{"formula": "Sc4FeTe", "sg": "C2/c", "case": "(001) face, 7.6 Å slab", "xc": "GGA-PBEsol", "surface energy [J/m2]": 1.30}
{"formula": "NbV4Ru", "sg": "Amm2", "xc": "OFR2", "density of states within about 0.4 eV of the Fermi level [states/eV per atom]": 1.019}
{"formula": "LuAlB2O6", "sg": "R-3", "case": "Zn substituting for Al, 1 in 4", "xc": "GGA-PBEsol", "net spin moment of the cell [μB]": 1, "largest spin moment on one atom [μB]": 0.114}
{"formula": "NpAs", "sg": "Fm-3m", "xc": "r²SCAN", "density of states within about 0.4 eV of the Fermi level [states/eV per atom]": 1.447, "spin polarisation near the Fermi level [%]": 88.00, "largest spin moment on one atom [μB]": 3.548, "experiment": "ordered moment = 2.5 μB (NaCl type, single crystal, for Np, field-induced ferromagnetic state at 50 kOe, neutron diffraction)"}
{"formula": "Cu3In2", "sg": "P-3m1", "case": "point defect V_In (q = 0), 45 atoms/cell", "xc": "GGA-PBEsol", "remark": "doubtful", "density of states within about 0.4 eV of the Fermi level [states/eV per atom]": 0.255}
{"formula": "GaAl4P4As", "sg": "Cm", "xc": "WC", "remark": "doubtful", "electron effective mass [m_e]": 0.32}
{"formula": "V4WRu", "sg": "Cmmm", "xc": "optB88-vdW", "remark": "doubtful: it includes the strain energy of another functional's geometry", "formation energy [eV/atom]": -0.22}
{"formula": "LaRhZn11", "sg": "P-1", "case": "point defect V_Zn (q = 0) (next to 2 La, 1 Rh and 9 Zn), 26-atom supercell, referenced to the pure elements", "xc": "r2SCAN+SOC", "remark": "doubtful: it includes the strain energy of another functional's geometry", "formation energy [eV]": 1.00}
{"formula": "V12CoPd3", "sg": "Fm-3", "xc": "mBEEF", "remark": "doubtful: it includes the strain energy of another functional's geometry", "energy of mixing from V3Co and V3Pd in the Pm-3n structure [meV/atom]": -0.594}
{"formula": "Cd3O2S", "sg": "Cc", "xc": "HSE", "theoretical widest gap near the Fermi level [eV]": 1.149, "theoretical gap between filled and empty levels [eV]": 1.149}
{"formula": "BiTeO4", "sg": "Cc", "case": "point defect V_O (q = 0) (site 8 of 8), 24-atom supercell, referenced to the pure elements", "xc": "vdW-DF-cx", "remark": "doubtful: it includes the strain energy of another functional's geometry", "formation energy [eV]": 1.88}
{"formula": "Y2Sb", "sg": "P4/nmm", "case": "(101) face, 11.7 Å slab", "xc": "GAM", "work function [eV]": 2.74}
{"formula": "RhIn2", "sg": "P4/mmm", "case": "point defect Ru_Rh, 1 in every 8 substituted", "xc": "GGA-PBEsol", "substitution energy [eV]": 0.70}
{"formula": "MnSe", "sg": "R-3m", "case": "point defect V_Se (q = 0) (site 1 of 2), supercell size: 24 atoms, chemical potential limit: Se-rich", "xc": "r²SCAN", "remark": "not the ground state; doubtful: it includes the strain energy of another functional's geometry", "formation energy [eV]": 4.05}
{"formula": "Sc3Ni3LiZn2Al3", "sg": "Imm2", "xc": "r²SCAN", "transverse speed of sound in a polycrystal [km/s]": 3.284, "elastic Debye temperature [K]": 446.8}
{"formula": "ordered InAs0.375Sb0.625", "sg": "R3m", "case": "point defect V_In (q = 0) (site 6 of 8), 48 atoms/cell", "xc": "DFT-LDA", "remark": "doubtful", "net spin moment of the cell [μB]": 0.375, "largest spin moment on one atom [μB]": 0.071}